First-principles data

rutile GeO2, Pt atom occupying a Ge lattice site, lowest-energy configuration for each charge state / r2SCAN meta-GGA (remark: the supercell may bias an open shell's anisotropy; not checked against measurements) / formation energy shift per percent of tensile biaxial (001) strain, q = +1, at EF = EV: -39 meV/% / rate of change of formation energy with axial tensile strain, stress applied along [100] only, charge +1, electron chemical potential at the valence band maximum: -10 meV/%
monoclinic HfO2, defect pair of a Lu atom occupying a Hf lattice site and a W atom occupying a Hf lattice site, lowest-energy configuration for each charge state / DD-r2SCAN (remark: the supercell may bias an open shell's anisotropy; not checked against measurements) / biaxial strain coefficient of the formation energy, (001) plane, tensile strain positive, charge state q = 0: 3 meV/% / slope of defect formation energy vs. axial tensile strain, uniaxial stress in the [100] direction, q = 0: -3 meV/%
alpha-Al2O3 [R-3c], Ca on Al's site next to Si on Al's site, in its lowest form at each charge / HSE06 hybrid DFT (remark: the supercell may bias an open shell's anisotropy; not checked against measurements) / formation energy shift per percent of tensile biaxial (001) strain, q = +1, at EF = EV: -175 meV/% / rate of change of the formation energy with uniaxial-stress tensile strain along [100], q = +1, Fermi energy at the valence band edge, lowest value over orientations: -92 meV/% / max. dE_f/dε over orientations (uniaxial stress ∥ [100], tensile ε > 0, q = +1, EF = E_VBM): -40 meV/%
rutile SnO2 [P42/mnm], F on O's site next to Zn on Sn's site, in its lowest form at each charge / DD-r2SCAN (remark: the supercell may bias an open shell's anisotropy; not checked against measurements) / biaxial strain coefficient of the formation energy, (001) plane, tensile strain positive, charge state q = 0: -55 meV/% / slope of defect formation energy vs. axial tensile strain, uniaxial stress in the [100] direction, q = 0: -11 meV/%
beta-Si3N4 [P63/m], Ge on Si's site next to a vacancy of N, in its lowest form at each charge / r2SCAN meta-GGA (remark: the supercell may bias an open shell's anisotropy; not checked against measurements) / biaxial strain coefficient of the formation energy, (001) plane, tensile strain positive, charge state q = 0: -37 meV/% / strain derivative of the defect formation energy for uniaxial stress along [100] (tensile strain positive), charge state 0, minimum over defect orientations: -122 meV/% / rate of change of the formation energy with uniaxial-stress tensile strain along [100], q = 0, highest value over orientations: 62 meV/%
MgO [#225], defect pair of a Ti atom occupying a Mg lattice site and a vacant O site, lowest-energy configuration for each charge state / DD-r2SCAN (remark: the supercell may bias an open shell's anisotropy; not checked against measurements) / min. slope of formation energy vs. (001) biaxial tensile strain across orientational variants of the defect, q = -1, EF = VBM: -195 meV/% / (dE_f/dε_∥)_max over orientations, (001) biaxial strain, tension positive, q = -1, EF = E_VBM: -98 meV/% / rate of change of the formation energy with uniaxial-stress tensile strain along [110], q = -1, Fermi energy at the valence band edge, lowest value over orientations: -91 meV/% / max. dE_f/dε over orientations (uniaxial stress ∥ [110], tensile ε > 0, q = -1, EF = E_VBM): -46 meV/%
alpha-quartz SiO2 [#154], defect pair of a Mg atom occupying a Si lattice site and an interstitial K atom, lowest-energy configuration for each charge state / r2SCAN meta-GGA (remark: the supercell may bias an open shell's anisotropy; depends on the cell's size; not checked against measurements) / biaxial strain coefficient of the formation energy, (001) plane, tensile strain positive, charge state q = 0: -238 meV/% / strain derivative of the defect formation energy for uniaxial stress along [100] (tensile strain positive), charge state 0, minimum over defect orientations: -171 meV/% / rate of change of the formation energy with uniaxial-stress tensile strain along [100], q = 0, highest value over orientations: -30 meV/%
CaF2 [Fm-3m], O on F's site next to a vacancy of F, in its lowest form at each charge / DD-r2SCAN (remark: the supercell may bias an open shell's anisotropy; not checked against measurements) / min. slope of formation energy vs. (001) biaxial tensile strain across orientational variants of the defect, q = +1, EF = VBM: -28 meV/% / (dE_f/dε_∥)_max over orientations, (001) biaxial strain, tension positive, q = +1, EF = E_VBM: -25 meV/% / rate of change of the formation energy with uniaxial-stress tensile strain along [110], q = +1, Fermi energy at the valence band edge, lowest value over orientations: -15 meV/% / max. dE_f/dε over orientations (uniaxial stress ∥ [110], tensile ε > 0, q = +1, EF = E_VBM): 2 meV/%